Calculated properties

XeF2 adsorbed on fluorinated anatase TiO2(101), with 5.2 terminal F and 5.2 bridging F per nm², coverage 0.86 per nm², intact / r²SCAN+rVV10 / nearest nonbonded approach of adsorbate F to surface Ti: 3.31 Å / largest change in Xe-F bond length on adsorption: 0.022 Å